Cu in Fm-3m, Mo-P pair (Mo on Cu's site and P on Cu's site), 108-site supercell by RPBE on rescaled r2SCAN geometries (remark: not checked against measurements; only an order of magnitude, with no vibrational entropy) => log10 of the equilibrium pairing constant (the pairs' concentration over the product of the lone atoms', all per host atom, in dilute solution at 100 °C) 7.4, log10 of the equilibrium pairing constant (the pairs' concentration over the product of the lone atoms', all per host atom, in dilute solution at 400 °C) 4.6